Simulation summary

With GGA-PBE, we obtain for NbTaSc2N4 [P-6m2] (remark: doubtful) a G_VRH of 191.9 GPa, a polycrystalline Young's modulus (Hill) of 464.7 GPa, a C11 of 529.6 GPa, a C12 of 147.5 GPa, a C13 of 127.8 GPa and a C33 of 542.9 GPa.
Calculations on NbTiSrBaO6 [F-43m] with MACE-MPA-0 (machine-learned potential) yield a G_VRH of 88.98 GPa, a polycrystalline Young's modulus (Hill) of 225.7 GPa, a max. Γ phonon freq. (computed cell) of 666.7 1/cm, a mixing enthalpy with respect to I4/m Sr2TiNbO6 and I4/m Ba2TiNbO6 of 8.344 meV/atom, a polycrystalline Poisson's ratio ν (Hill average) of 0.268 and a polycrystalline longitudinal elastic wave velocity vl of 7.000 km s⁻¹.
Calculations on Sn3Si5 [P-43m] with PET-OMat-S (machine-learned potential) yield a G_VRH of 37.83 GPa, a polycrystalline Young's modulus (Hill) of 94.01 GPa, a max. Γ phonon freq. (computed cell) of 410.1 1/cm and a ΔH_mix from the Fd-3m end members Si and Sn of 148.4 meV/atom.
Calculations on half-Heusler yttrium platinum antimonide with GGA-PBE yield a G_VRH of 47.00 GPa, a polycrystalline Young's modulus (Hill) of 121.2 GPa, a C11 of 157.0 GPa, a C12 of 65.44 GPa, a C44 of 47.85 GPa and a polycrystalline Poisson's ratio ν (Hill average) of 0.289.
With MACE-MPA-0 (machine-learned potential), we obtain for Mo3IrO8 [P2/m] a G_VRH of 68.05 GPa, a polycrystalline Young's modulus (Hill) of 184.2 GPa, a max. Γ phonon freq. (computed cell) of 558.5 1/cm, a polycrystalline Poisson's ratio ν (Hill average) of 0.354, a polycrystalline longitudinal elastic wave velocity vl of 6.522 km s⁻¹ and an isotropic aggregate VS of 3.103 km s⁻¹.
With GGA-PBE, we obtain for rock-salt strontium selenide [Fm-3m] a G_VRH of 27.92 GPa, a polycrystalline Young's modulus (Hill) of 68.38 GPa, a C11 of 93.03 GPa, a C12 of 15.49 GPa, a C44 of 22.36 GPa and a polycrystalline Poisson's ratio ν (Hill average) of 0.224.
Calculations on AgInSe2 (silver indium diselenide) [P4/nmm] with PET-OMat-S (machine-learned potential) yield a G_VRH of 15.01 GPa, a polycrystalline Young's modulus (Hill) of 41.27 GPa, a C11 of 81.92 GPa, a C12 of 42.67 GPa, a C13 of 41.40 GPa and a C33 of 78.56 GPa.
Calculations on SnSiO4 [C2221] with GGA-PBEsol yield a G_VRH of 15.83 GPa, a polycrystalline Young's modulus (Hill) of 31.54 GPa, a polycrystalline Poisson's ratio ν (Hill average) of -0.004, a polycrystalline longitudinal elastic wave velocity vl of 2.972 km s⁻¹ and an isotropic aggregate VS of 2.105 km s⁻¹.
With MACE-MPA-0 (machine-learned potential), we obtain for Na4O12I3Br [R3] a G_VRH of 14.11 GPa, a polycrystalline Young's modulus (Hill) of 34.48 GPa, a max. Γ phonon freq. (computed cell) of 758.9 1/cm, a mixing enthalpy with respect to P213 NaO3Br and P213 NaO3I of 2.129 meV/atom, a polycrystalline Poisson's ratio ν (Hill average) of 0.222 and a polycrystalline longitudinal elastic wave velocity vl of 3.245 km s⁻¹.
Calculations on ZnHg3Cd2Se3Te3 [Cm] with Stillinger-Weber (force field) yield a G_VRH of 20.63 GPa, a polycrystalline Young's modulus (Hill) of 54.45 GPa, a max. Γ phonon freq. (computed cell) of 283.6 1/cm, a mixing enthalpy with respect to Cm Cd5ZnSe3Te3 and Cm Hg5ZnSe3Te3 of -4.219 meV/atom, a polycrystalline Poisson's ratio ν (Hill average) of 0.320 and a polycrystalline longitudinal elastic wave velocity vl of 3.330 km s⁻¹.
Calculations on chalcopyrite cadmium tin phosphide with GGA-PBE yield a G_VRH of 28.93 GPa, a polycrystalline Young's modulus (Hill) of 74.27 GPa, a C11 of 82.60 GPa, a C12 of 44.18 GPa, a C13 of 44.96 GPa and a C33 of 81.12 GPa.
Calculations on CuAu-ordered Ga0.5Al0.5As [P-4m2] with GFN1-xTB (tight binding) yield a G_VRH of 29.07 GPa, a polycrystalline Young's modulus (Hill) of 75.38 GPa, a polycrystalline Poisson's ratio ν (Hill average) of 0.296, a polycrystalline longitudinal elastic wave velocity vl of 4.732 km s⁻¹, an isotropic aggregate VS of 2.545 km s⁻¹ and an elastic-constant Debye temperature TD of 298.3 K.